Calculated properties

| Compound | System | Functional | Remark | Zn 2p core-level shift (CLS) from the mean Zn binding energy in the pristine film [eV] |
|---|---|---|---|---|
| underdense amorphous InGaZnO₄ of density 5.24 g/cm³ | Zn atom (with a share of the trapped electrons; neighbours O at 2.02, 2.03 and 2.07 Å; nearest metal Ga at 2.63 Å; 1.59 Å from the defect) at an O vacancy holding one H (charge -1; as H on metal; the missing O was bonded to 1 Ga and 2 Zn; nearest metals Zn at 1.3 Å, Zn at 1.6 Å, Ga at 1.7 Å, In at 3.1 Å and Zn at 3.5 Å) | r2SCAN ΔSCF | not checked against measurements; a learned potential made the glass; metals trap two of the electrons, and in HSE06 such forms are almost never as stable as charge +1; without the cell's charged background, about 0.2 eV higher per unit of positive charge | -0.06 |